First-principles data

Crystal  System  Theory  Remark  Result
amorphous In-Ga oxide (In:Ga = 1:5)  O atom (bonded to 3 Ga; 3.52 Å from the defect) at an O vacancy holding two H (charge +2; as one H on metal and a hydroxyl; the missing O was bonded to 3 Ga; nearest metals Ga at 1.9 Å, Ga at 1.9 Å, Ga at 3.1 Å, Ga at 3.8 Å and Ga at 3.9 Å)  r²SCAN  such values missed their lab check; a learned potential made the glass  quadrupole coupling C_Q of ¹⁷O 4.25 MHz; field-gradient asymmetry η 0.44
a-Ga₂O₃  O atom (bonded to 2 Ga; 2.70 Å from the defect) at an O vacancy (charge 0; the missing O was bonded to 3 Ga; nearest metals Ga at 1.6 Å, Ga at 1.6 Å, Ga at 2.7 Å, Ga at 3.1 Å and Ga at 3.6 Å)  r²SCAN  such values missed their lab check; a learned potential made the glass  quadrupole coupling C_Q of ¹⁷O -5.46 MHz; field-gradient asymmetry η 0.61
InGaZnO₄ quenched into the amorphous state at 3 K ps⁻¹  O atom (bonded to 2 In and 2 Zn; 3.81 Å from the defect) at interstitial H (charge +1; as a hydroxyl; nearest metals Ga at 2.3 Å, Ga at 2.6 Å, In at 2.8 Å, Zn at 2.9 Å and In at 3.0 Å)  LAK on r²SCAN geometries  such values missed their lab check; a learned potential made the glass; includes a lasting rearrangement of the glass  quadrupole coupling C_Q of ¹⁷O -2.26 MHz
amorphous Ga-Zn oxide (Ga:Zn = 1:1)  O atom (bonded to 1 Ga and 2 Zn; 2.71 Å from the defect) at an O vacancy with one H 2.2 Å away (charge -1; as H on metal; the missing O was bonded to 2 Ga and 2 Zn; the metals nearest to the vacant site are Ga at 1.4 Å, Ga at 1.6 Å, Zn at 2.1 Å, Zn at 2.6 Å and Zn at 2.7 Å)  HSE06 on r²SCAN geometries  such values missed their lab check; a learned potential made the glass; metals trap two of the electrons  quadrupole coupling C_Q of ¹⁷O 5.10 MHz